DFT results

When monoclinic Cs₂UI₄Cl₂ (C2/m) is calculated with HSE06, the theoretical bandgap is 2.55 eV.

We ran HSE06 on Ga$_2$SnO$_4$ (Ama2, No. 40) and found that its theoretical bandgap is 4.17 eV.